Computed values

Cd3HgTe3S (Cm); PBEsol+D3(BJ) (remark: doubtful: it includes the strain energy of another functional's geometry); energy relative to the composition-weighted average of Cd3HgTe4 and Cd3HgS4 in their Cm forms 27.32 meV per atom
BN (F-43m), (110) surface, 14.0 Å film; PBEsol; mean NN distance 1.534 angstrom; vertical distance between the film's topmost and bottommost nuclei 12.75 angstrom; minimum interatomic distance 1.454 angstrom
ZrHfCo4Si4 (C2/m), (010) face, slab thickness = 3.7 Å; PW91 (remark: doubtful: it includes the strain energy of another functional's geometry); γ_surf 2.45 J/m2
NbTaLi2O6 (R3); PBEsol; bulk modulus B0 121 GPa
W3VGe2Si6 (C2/m); PBEsol; bulk modulus B0 210 GPa
CoKO2 (Cmme); LDA; highest spin magnetic moment among all atomic sites 2.200 μ_B
In2O2ClBr (Pmm2), 2D sheet, 2-layer; HSE06@PBE (remark: doubtful); electron affinity χ 5.10 eV
GaInS2 (R3m); LDA; effective mass of electrons 0.14 m0
In5P3As2 (Imm2); PBE; a-axis lattice constant 4.269 angstrom; unit-cell parameter b 21.36 angstrom; c-axis lattice parameter 6.030 angstrom
ZnSiN2 (R3m), (11-20) face, slab thickness = 4.6 Å; optB88-vdW; theoretical smallest valence-to-conduction band gap at the same k-point 1.420 eV
W3S4Se2 (P3m1), neutral missing sulfur atom (site 1 of 4), 36 atoms per supercell, pure elements as reference; SevenNet-l3i5+D3(BJ) (machine-learned potential); E_form 3.30 eV
Ge3Si5 (P3m1), neutral Ge interstitial, 32-atom cell, Si-rich; PBE; E_form 2.79 eV
RuMgN2 (R3m), neutral hydrogen interstitial defect, 28-atom supercell; r2SCAN; DOS within ~0.4 eV of EF 0.412 states/eV per atom
KCl, (110)-oriented film, slab thickness of about 11 Å; PBE; a-axis lattice constant 4.492 angstrom; unit-cell parameter b 6.352 angstrom; mean NN distance 3.110 angstrom; vertical distance between the top and bottom atoms 8.939 angstrom
Al2InPAs2 (Imm2); PBE; formation energy from the elements -0.41 eV per atom
Ta2YNdO8 (P2); SevenNet-l3i5 (machine-learned potential); average volume per atom 13.1 Å^3/atom